Simulation summary

ωB97M-V//ωB97X-D3(BJ) gives the gas-phase dissociative electron attachment e⁻ + SOBr → SBr⁻ + O (remark: not checked against measurements) a thermochemical threshold at 0 K of 2.12 eV.
B2GP-PLYP-D3(BJ)//ωB97X-D3(BJ) gives the dissociative attachment of a free electron to GaFBr (gas phase, products GaBr⁻ and F) (remark: not checked against measurements) a thermochemical threshold at 0 K of 2.87 eV.